Compound  Symmetry  Case  Theory  Remark  Result
CuTaO3  R-3c  -  r²SCAN  without LO-TO splitting  highest zone-center phonon 848 cm⁻¹
CdAlF6  R-3m  in the CdTlF6 lattice  r²SCAN  -  density of states within about 0.2 eV of the Fermi level 1.782 states/eV per atom
Ir4In4AlB  C2/m  -  N12  -  volume 16.5 Å³ per atom
In2STe2  Imm2  -  r²SCAN  -  density 5.046 g/cm³; mean distance to the nearest neighbour 2.582 Å; lattice constant a 4.394 Å; lattice constant b 12.79 Å; lattice constant c 6.052 Å; mean distance from the In site to its first shell of neighbours 2.421 Å
CdAl2SeTe3  P1  -  SG4  -  hole mass (harmonic mean over directions) 0.311 m_e; shear modulus (Hill average) 16.90 GPa; Young's modulus (Hill average) 42.75 GPa; Poisson's ratio (Hill average) 0.265; longitudinal speed of sound in a polycrystal 3.254 km/s
SrAgF4  I4/mcm  -  SOGGA  doubtful: it includes the strain energy of another functional's geometry  formation energy -2.47 eV per atom
TaIrNiAl  R3m  -  GGA-PBEsol  -  formation energy -0.57 eV per atom
ZnGa2SeSTe2  P1  biaxially strained by -3% in the (100) plane  GGA-PBEsol  -  energy relative to the unstrained cell 11.23 meV/atom; mean in-plane stress, positive in tension -2.392 GPa